Simulation summary

clean AlN(10-10) slab, surface N atom (bonded to 3 Al, and to In of the adsorbate; level with the adsorbate-free surface's top heavy atom; one of 2 alike) beside reacted InMe3 (split into CH3In (on N) and 2 × CH3 (on Al)), adsorption density 1.08 nm⁻²
functional: r2SCAN+rVV10
remark: other products may be lower
shortest bond length N-Al: 1.85 Å
longest bond length N-Al: 1.91 Å
bond length N-In (to the adsorbate): 2.20 Å